{"compound": "cubic intermetallic Ti₂TcIr", "space_group": "#225", "method": "r2SCAN meta-GGA", "volume [Å³ per atom]": 14.7}
{"compound": "tetragonal Ta₂Ni₇Se (tantalum nickel selenide)", "space_group": "#129", "system": "treated as non-magnetic", "method": "r2SCAN+rVV10", "volume [Å³ per atom]": 13.0}